Computed values

Q: What does DFT-r2SCAN give for the (101) surface of RhPdBi4 in P4/mmm (3.9 Å film)?
A: The calculated band gap is 0.00 eV.

Q: What does DFT-HSE06 give for a (100)-oriented slab of Cl₂Fr₄O (film thickness ~14 Å, plane indexed on the ordered lattice, Cs replacing the outermost Fr atoms)?
A: The calculated band gap is 1.41 eV.

Task: estimate the HSEsol result for Ta5Nb3N6 in C2/m.
Answer: calculated band gap 0.00 eV

Task: estimate the HSE03 result for tetragonal BeMgP₄Si₂ in I-4, #82.
Answer: calculated band gap 1.79 eV